Calculated properties

HSE06 band edges on the r2SCAN+rVV10 line-up gives a shorted thin-film capacitor of wurtzite-structured ZnO(0001) with Ta-terminated TaN(111) as top and bottom electrodes (8 cation planes across the film, misfit taken up by straining the rock-salt TaN, single-domain configuration) (remark: this method missed its lab check; an interface reacted; sensitive to the k-mesh; carriers spilled into the film in r2SCAN+rVV10, so barriers and fields reflect a pinned band edge, not the interface) an electron injection barrier at the electrode from which the polarization points away of 0.30 eV, an electron barrier Φ_e at the interface with positive bound polarization charge of 0.30 eV, a hole Schottky barrier height with polarization pointing away from the interface of 2.26 eV and a hole injection barrier at the electrode to which the polarization points of 2.25 eV.

PBEsol gives the band of the bend of OH bonded to Si (mixed with the Si-O stretch of OH bonded to Si; motion of the slab's own bonds; the higher in wavenumber of 2 such; one mode per cell) at the reacting site before the step O-H* + O-Hf(NEtMe)3* → (O)2Hf(NEtMe)2* + HNEtMe (earlier: Hf(NEtMe)4 binds at O-H and loses NEtMe as HNEtMe) on a-SiO2 terminated by OH at an areal density of 4.1 nm⁻² (1.5 nm² surface cell) (remark: not checked against measurements; one small patch, and a learned potential made the glass; rough, from few k-points) an infrared band strength per cell, summed over the two in-plane axes of 3.4 km/mol.